Calculated properties

a mean-field microkinetic model on r2SCAN+rVV10//rev-vdW-DF2 (worse than guessing on published processes) predicts that thermal atomic layer deposition of ruthenium on Ru(10-11) from Ru(chd)(CO)3, O3 and H2 dosed in that order (doses: 10 Pa for 2 s then 100 Pa for 10 s then 100 Pa for 10 s, with 5 s purges, chd: 1,3-cyclohexadiene) (remark: this model missed its lab check; the precursor already loosens a ligand as it lands; the model has no sink for the precursor's carbon, so any that stays limits growth; saturation is unsure, as dense layers rebuild the surface; unlimited, CVD-like growth from an endless supply of gas) has a net Ru growth per cycle (200 °C) of 300 atoms/nm².